Computed values

According to RPBE ΔSCF on r2SCAN+rVV10 geometries, an N atom (bonded to 2 C, and to Al of the surface; one of 2 alike) of intact adsorbed Sn(NMe2)4 on Al(111) (clean surface) (adsorbate coverage of 0.91 per nm²) (remark: its lab check passed, but had no case like this; partly dissociated, with a bond stretched by over 18%; at best metastable, as a reacted form is lower) has a N 1s core-level binding energy relative to EF (calibrated against one experimental peak) of 397.99 eV.